Within r²SCAN on HSE06 geometries, the N_O–V_O complex in B1 MgO (charge +2, spin 1/2, about C2 symmetry, nucleus: Mg with 5 O at 2.03 to 2.11 Å and 1 N at 2.19 Å, 2.19 Å from the atom with the most spin, mean of 2 alike) is found to have a ²⁵Mg NQCC of 2.48 MHz and a net unpaired spin inside the atomic Voronoi polyhedron of 0.035 electrons. Within r²SCAN on HSE06 geometries, the Mg_Si–Sc_Si complex in 4H-SiC (4H polytype, charge 0, spin 3/2, on the hexagonal site of Si and the quasi-cubic site of Si, about Cs symmetry, nucleus: Mg with 4 C at 2.08 to 2.12 Å, part of the defect, 2.08 Å from the atom with the most spin) (remark: the ground state is unsure) is found to have a ²⁵Mg NQCC of -3.74 MHz and a net unpaired spin inside the atomic Voronoi polyhedron of 0.121 electrons. Within DD-PBE0 on HSE06 geometries, the Mg_Hf–N_O complex in monoclinic HfO2 in P2_1/c, No. 14 (charge 0, spin 1/2, on the O site with 3 Hf at a mean 2.08 Å, about C1 symmetry, nucleus: Mg with 6 O at 2.01 to 2.29 Å and 1 N at 2.37 Å, part of the defect, 2.37 Å from the atom with the most spin) is found to have a ²⁵Mg NQCC of 5.61 MHz and a net unpaired spin inside the atomic Voronoi polyhedron of 0.012 electrons. Within DD-PBE0 on HSE06 geometries, the Mg_Si–P_Si complex in β-Si3N4 (charge 0, spin 1/2, about C1 symmetry, nucleus: Mg with 4 N at 1.92 to 2.00 Å, part of the defect, 2.0 Å from the atom with the most spin) (remark: the sign means little, as η is near 1) is found to have a ²⁵Mg NQCC of -7.81 MHz.